Ge2HoPd2 in I4/mmm, #139, neutral point defect V_Ho, Ho-rich | r²SCAN | unrelaxed formation energy 4.17 eV | change of net moment without 4f moments 0.0 μB
cadmium cyanamide (CdCN2) in R-3m, #166, neutral point defect V_C, C-rich | r²SCAN | unrelaxed formation energy 8.01 eV | change of net moment 2 μB